Calculated properties

Within r2SCAN, a defect pair of an O-site vacancy and P incorporated on the Si sublattice (V(O)–P(Si)) in α-quartz SiO2 (most stable geometry for each charge state) (remark: the supercell may bias an open shell's anisotropy; not checked against measurements) is found to have a lowest principal value of the elastic dipole (positive if it expands the crystal) (charge 0) of -4.5 eV, a middle principal value of the elastic dipole (positive if it expands the crystal) (charge 0) of -2.0 eV and a highest principal value of the elastic dipole (positive if it expands the crystal) (charge 0) of 2.5 eV. Within scalar-relativistic r2SCAN, an isolated Y⁰–W⁰ atom pair (lowest electronic state identified) is found to have a highest occupied orbital energy (0.35 Å apart) of -3.60 eV, a highest occupied orbital energy (0.4 Å apart) of -2.71 eV, a highest occupied orbital energy (0.45 Å apart) of -4.56 eV, a highest occupied orbital energy (0.5 Å apart) of -4.77 eV, a highest occupied orbital energy (0.6 Å apart) of -4.19 eV and a highest occupied orbital energy (0.7 Å apart) of -4.21 eV. Within r2SCAN + transition-state theory with a kT/h prefactor, Si DB with Si_2O backbonding near the Al2O3/Si(001) interface (0.6 Å into the Si from interface 1, the upper (001) face of Si against Al2O3, total charge 0, reaction: Si• + HF → Si-F + H) (remark: one path at one site in one model; a route with other bond changes is lower; the released atom ends up bonded, not free; not checked against measurements) is found to have a log10 of the zero-point-corrected forward rate per second (at 125 °C) of -4.0, a log10 of the zero-point-corrected forward rate per second (at 400 °C) of 3.1, a log10 of the zero-point-corrected reverse rate per second (at 125 °C) of -8.4 and a log10 of the zero-point-corrected reverse rate per second (at 400 °C) of 0.6. the reaction CH3C(O)NCH2* → CH3C(O)NCH* + H* on Ru(10-15) was studied in optB88-vdW//rev-vdW-DF2 (remark: the same calculation in rev-vdW-DF2 missed its lab check), where its activation barrier from the adsorbed reactant equals 0.58 eV and its energy of the transition state relative to the gas-phase reactant equals -2.62 eV. gaseous WCl4(NHMe2) (name: tetrachloro(dimethylamine)tungsten) was studied in ωB97M-V//ωB97X-D3(BJ) (remark: not checked against measurements), where its adiabatic ionization energy equals 7.59 eV. Within ωB97M-V//ωB97X-D3(BJ), the gas-phase dissociative ionization e⁻ + Mo(CO)5(CNMe) → Mo(CO)4(CNMe)⁺ + CO + 2 e⁻ (CNMe: methyl isocyanide) (remark: not checked against measurements; far from the other functionals) is found to have a thermochemical threshold energy at 0 K of 8.58 eV. Within r2SCAN+rVV10, the reaction AsHC(CH3)3* → AsH* + H* + CH2C(CH3)2(g) (β-hydride elimination; the group's β H atom goes to a surface Si atom that is two bonds from its site) at the two atoms of one dimer (Si-AsHC(CH3)3 and Si-H) on otherwise clean Si(001)-(2×1) surface (lateral cell area of 2.36 nm²) (remark: a bare dimer is flat rather than buckled in some state) is found to have a zero-point correction to the activation barrier of -0.21 eV and a zero-point correction to the reaction energy (to the separated products) of -0.19 eV. the gas-phase reaction SrCp2 → SrCp + Cp was studied in ωB97M-V//PBE0-D3(BJ) (remark: not checked against measurements), where its bond dissociation enthalpy at 298 K equals 383.2 kJ/mol, its Gibbs energy of reaction at 298 K and 1 bar equals 332 kJ/mol, its Gibbs energy of reaction at 500 K and 1 bar equals 295 kJ/mol and its Gibbs energy of reaction at 700 K and 1 bar equals 259 kJ/mol. The reaction MoO2Cl2 → MoOCl* + O* + Cl* (in which further bonds part too) on clean C54-TiSi2(001) (slab cell with a surface area of 1.57 nm²) was studied in RPBE//r2SCAN+rVV10 (remark: r2SCAN+rVV10 missed its lab check on barriers; a lower path may exist; other bonds change too; the slab has a lower form), where its activation barrier (from the adsorbed state) equals 0.31 eV and its transition-state energy (relative to the separated reactants) equals -3.18 eV. Within r2SCAN on r2SCAN+rVV10 geometries, the reaction Si-H + H2O → Si-OH + H2 of one molecule with one Si-H bond in hydrogenated amorphous silicon carbide (SiC:H) with 42% H (modelled as Si40C44H60) (at one 1.48 Å bond picked as typical, with the attacked Si bonded to H at 1.48, C at 1.92, C at 1.93 and C at 2.03 Å, and the leaving H to 1 Si) (remark: the same calculation in r2SCAN+rVV10 missed its lab check on reaction energies; the glass is a bond-switching model) is found to have a reaction energy (from the free gas and the empty glass, with the by-product removed to the gas, negative if favourable) of -0.58 eV. the conversion of adsorbed CH2C(O)CHC(CH)O and adsorbed oxygen into adsorbed CH2C(O)CHC(C)O and adsorbed OH on Mo(111) was studied in r2SCAN+rVV10//rev-vdW-DF2 (remark: not checked against measurements), where its reaction energy (each species adsorbed separately) equals -0.27 eV. Within DLPNO-CCSD(T)/CBS//B3LYP-D4 plus ωB97M-V/SMD solvation with no outer waters, the aqueous equilibrium [In(H2O)6]³⁺ + C3H6NO2⁻ ⇌ [In(C3H7NO2)(OH)(H2O)4]²⁺ + H2O (ligand, in any protonation state: β-alaninate) (remark: the same calculation in ωB97M-V/SMD missed its lab check; the method's mean absolute error on like measurements is 9.5 log units) is found to have a log10 of the binding constant at 25 °C of 20.4. Within r2SCAN on r2SCAN+rVV10 geometries, a surface O atom (bonded to H and 2 Zn; donating an H bond to O; 0.2 Å above the adsorbate-free surface's top heavy atom; one of 2 alike) beside the adsorbed product of the step O-ZnEt* + H2O → O-Zn(OH)* + C2H6 (earlier: ZnEt2 binds at O-H and loses Et as C2H6) on hydroxyl-terminated wurtzite ZnO(0001) with bridging OH at a surface density of 5.6 nm⁻² (coverage = 0.92/nm2) (remark: the slab has an unscreened polarization field; the product may have lower forms) is found to have a Bader charge of O (ground state) of -1.32 e, a Bader charge of O (with the core hole, counting its charge) of -0.82 e and a range of the initial-state O 1s shifts over the like atoms (highest less lowest) of 0.25 eV. Within r2SCAN+rVV10//rev-vdW-DF2, EtCp/NiAl(110) (Al/Ni-terminated) (lateral cell area: 1.64 nm²) (remark: not checked against measurements; lies above a mixture of thinner and denser layers in rev-vdW-DF2) is found to have a mean formation energy per adsorbate (3.0 per nm², against CH4(g) and H2(g)) of 7.53 eV. Ta on Ga's site in α-Ga2O3 [R-3c] (charge +2, no free-carrier scattering, averaged over directions) was studied in HSE06 (partly with r2SCAN force constants) + T-matrix and Boltzmann transport (remark: the same calculation in r2SCAN missed its lab check on dopants that give free carriers; the defect's scattering is probably a little low), where its threshold defect concentration (lowering the lattice thermal conductivity at 300 K by 10%) equals 4.5e+19 cm⁻³ and its threshold defect concentration (lowering the lattice thermal conductivity at 300 K by 50%) equals 8.8e+20 cm⁻³. An F atom (in ClF; bonded to Cl; accepting an H bond from O) of reacted ClF3 (split into ClF2O (with O from the slab, on In) and F (on In)) on a-InGaZnO4 functionalized with OH at 6.9 groups/nm² (coverage = 0.86/nm2) was studied in HSE06 ΔSCF on r2SCAN+rVV10 geometries (remark: not checked against measurements; one small patch, and a learned potential made the glass; the surface is metastable, as it has a lower form; other products may be lower; less sure, as electrons probably drifted into a level that the hole pulls down), where its core-level F 1s binding-energy shift (relative to F bonded to Cl in gaseous ClF3, the mean over its unlike such atoms) equals -3.78 eV.